DFT (r2SCAN) gives Ga5Co11Mn4 in R-3m an electronic DOS at the Fermi energy of 0.44 per eV per atom.